isolated neutral F–Tl atom pair, lowest electronic state found, classical scattering by the repulsive part of the potential, by centre-of-mass energy / scalar-relativistic LDA (remark: not checked against measurements) / momentum-transfer cross section (at 100 eV): 3.41 Å² / momentum-transfer cross section (at 300 eV): 2.08 Å² / momentum-transfer cross section (at 1000 eV): 1.08 Å² / momentum-transfer cross section (at 3000 eV): 0.526 Å²
isolated neutral Ar–Mn atom pair, lowest electronic state found, classical scattering by the repulsive part of the potential, by centre-of-mass energy / scalar-relativistic Hartree-Fock (remark: not checked against measurements) / momentum-transfer cross section (at 100 eV): 3.42 Å² / momentum-transfer cross section (at 300 eV): 1.89 Å² / momentum-transfer cross section (at 1000 eV): 0.951 Å² / momentum-transfer cross section (at 3000 eV): 0.443 Å²
isolated neutral Tl–Bi atom pair, lowest electronic state found, classical scattering by the repulsive part of the potential, by centre-of-mass energy / scalar-relativistic ωB97M-V (remark: not checked against measurements) / momentum-transfer cross section (at 100 eV): 6.34 Å² / momentum-transfer cross section (at 300 eV): 4.28 Å² / momentum-transfer cross section (at 1000 eV): 2.55 Å² / momentum-transfer cross section (at 3000 eV): 1.46 Å²
isolated neutral B–Au atom pair, lowest electronic state found, classical scattering by the repulsive part of the potential, by centre-of-mass energy / scalar-relativistic ωB97M-V (remark: not checked against measurements) / momentum-transfer cross section (at 100 eV): 2.60 Å² / momentum-transfer cross section (at 300 eV): 1.56 Å² / momentum-transfer cross section (at 1000 eV): 0.757 Å² / momentum-transfer cross section (at 3000 eV): 0.344 Å²
isolated neutral Ag–Pb atom pair, lowest electronic state found, classical scattering by the repulsive part of the potential, by centre-of-mass energy / scalar-relativistic MP2 (remark: not checked against measurements) / momentum-transfer cross section (at 100 eV): 5.80 Å² / momentum-transfer cross section (at 300 eV): 3.85 Å²
isolated neutral S–W atom pair, lowest electronic state found, classical scattering by the repulsive part of the potential, by centre-of-mass energy / scalar-relativistic MP2 (remark: not checked against measurements; less sure, as one determinant describes the pair poorly) / momentum-transfer cross section (at 100 eV): 4.00 Å² / momentum-transfer cross section (at 300 eV): 2.50 Å² / momentum-transfer cross section (at 1000 eV): 1.33 Å²
isolated neutral S–Bi atom pair, lowest electronic state found, classical scattering by the repulsive part of the potential, by centre-of-mass energy / scalar-relativistic LDA (remark: not checked against measurements) / momentum-transfer cross section (at 100 eV): 4.59 Å² / momentum-transfer cross section (at 300 eV): 2.81 Å² / momentum-transfer cross section (at 1000 eV): 1.50 Å² / momentum-transfer cross section (at 3000 eV): 0.759 Å²
isolated neutral Mn–Sb atom pair, lowest electronic state found, classical scattering by the repulsive part of the potential, by centre-of-mass energy / scalar-relativistic PBE0 (remark: not checked against measurements) / momentum-transfer cross section (at 100 eV): 4.56 Å² / momentum-transfer cross section (at 300 eV): 2.81 Å² / momentum-transfer cross section (at 1000 eV): 1.47 Å² / momentum-transfer cross section (at 3000 eV): 0.776 Å²